Computed values

formula  symmetry  system  method  remark  result  experimental value
Zn8SeTe7  P3m1  V_{Te}^{0} defect (site 2 of 7), 48-atom cell, chemical potentials of the pure elements  LDA  doubtful: it includes the strain energy of another functional's geometry  ΔEf 3.37 eV  -
Cr2Ta2O11  R-3m  S_{O} defect (site 3 of 3), 1 out of 22  optB86b-vdW  doubtful: it includes the strain energy of another functional's geometry  substitution energy E_sub 2.35 eV  -
NbK2RbO4  I-42m  -  SevenNet-l3i5 (machine-learned potential)  -  average volume per atom 23.0 Å^3/atom  -
AlInLi2Se4  I-42m  In_{Al}^{0} defect, 40-atom cell, chemical potentials of the pure elements  r2SCAN  -  ΔEf 0.88 eV  -
BaO (10-10)  P6_3/mmc  7.8 Å thick film  r2SCAN+D3(BJ)-ATM  -  ionisation energy 2.90 eV  BaO (Fm-3m): ionisation energy 5 eV (photoemission threshold)
Sn4SeTe3 (110)  P2/c  11.1 Å thick film  HLE17  -  ionisation energy 5.26 eV  -
ScTe (scandium telluride)  P6₃/mmc, hexagonal  Sc-site Na, 1 in 16  SevenNet-l3i5 (machine-learned potential)  -  substitution energy E_sub -0.35 eV  -
Rh2FeGe (100)  I4/mmm  7.9 Å thick film  PBEsol  -  D(E) averaged from about 0.2 eV below to about 0.2 eV above EF 0.896 states/eV per atom; spin polarisation of the electronic states near the Fermi level -32.97 %; maximum local spin moment 3.229 Bohr magnetons  -
IrNaRbF6  P312  Li_{i}^{0} defect, 27-atom cell, chemical potentials of the pure elements  PBEsol  -  ΔEf -3.29 eV  -
TlBaSb  P6_3mc  -  PBEsol  without LO-TO splitting  highest Γ-point phonon frequency 121 1/cm  -
InPdPtSc (110)  F-43m  6.9 Å thick film  MACE-MPA-0 (machine-learned potential)  -  E_surf 1.01 J m-2  -
V3K2RbCl18  Imm2  -  PBEsol  -  computed energy gap 0.72 eV  -
Sn4TaSe10  P-3m1  Bi_{Sn} defect (site 2 of 2), 1 out of 12  HSE06+D3(BJ)  -  D(E) averaged from about 0.4 eV below to about 0.4 eV above EF 0.162 states/eV per atom  -
BaCF  C2/m  (010) surface, 8.7 Å film  HSE06  -  computed energy gap 4.14 eV  -
MoLa2O6  I4_1/acd  Pt_{Mo} defect, 1 out of 4  r2SCAN  -  net magnetic moment of the simulation cell (spin only) 2 Bohr magnetons; maximum local spin moment 0.569 Bohr magnetons  -
Sn2AlY  P4/mmm  -  r2SCAN+D3(BJ)-ATM  -  D(E) averaged from about 0.4 eV below to about 0.4 eV above EF 0.431 states/eV per atom  -
SnAgYTe3 (010)  P2_1/m  8.5 Å thick film  PBEsol  -  ionisation energy 5.02 eV  -
P2Te3  C2/m  -  rVV10  -  D(E) averaged from about 0.4 eV below to about 0.4 eV above EF 0.211 states/eV per atom; Voigt–Reuss–Hill shear modulus 23.82 GPa; Young's modulus (Voigt–Reuss–Hill average) 59.38 GPa; isotropic Poisson ratio (VRH) 0.246  -
TaPt2S3Se3  Cm  -  rVV10  -  average volume per atom 21.2 Å^3/atom  -
AuAsTe (110)  P2_1/c  8.4 Å thick film  LDA  doubtful: it includes the strain energy of another functional's geometry  E_surf 0.70 J m-2  -
SiSe2  P2_1/c  Re_{Si} defect (site 2 of 2), 1 out of 8  r2SCAN+rVV10  doubtful: it includes the strain energy of another functional's geometry  substitution energy E_sub 2.74 eV  -
Cs3PdH5  P4/mbm  neutral Cu interstitial, 36-atom cell  HSE06  -  computed largest gap near EF 2.329 eV; computed occupied-unoccupied gap 0.431 eV; net magnetic moment of the simulation cell (spin only) 1 Bohr magnetons; maximum local spin moment 0.174 Bohr magnetons  -
PtY5Te4  Fmmm  Lu_{Y} defect (next to 6 Te), 1 out of 15  PBEsol  -  D(E) averaged from about 0.4 eV below to about 0.4 eV above EF 0.566 states/eV per atom  -
double perovskite ReCdBa2O6  -  -  r2SCAN+D3(BJ)-ATM  -  D(E) averaged from about 0.4 eV below to about 0.4 eV above EF 0.355 states/eV per atom; spin polarisation of the electronic states near the Fermi level 92.23 %; maximum local spin moment 0.553 Bohr magnetons  -